DFT results

We ran PET-OMat-S (machine-learned potential) on HfNiSi<sub>2</sub> (Pmn2<sub>1</sub>, orthorhombic) (remark: without LO-TO splitting) and found that its ω<sub>max</sub>(Γ) is 398 cm⁻¹. We ran DFT (PBEsol) on Sc<sub>4</sub>Ga<sub>3</sub>Si<sub>5</sub> (Cm, monoclinic) (remark: without LO-TO splitting) and found that its ω<sub>max</sub>(Γ) is 350 cm⁻¹. We ran rVV10 on Ca<sub>2</sub>PbI<sub>6</sub> (C2/m, monoclinic) (remark: without LO-TO splitting) and found that its ω<sub>max</sub>(Γ) is 195 cm⁻¹. When Sr<sub>2</sub>LaNbO<sub>6</sub> (I4/m, tetragonal) is calculated with r2SCAN meta-GGA (remark: without LO-TO splitting), the ω<sub>max</sub>(Γ) is 782 cm⁻¹.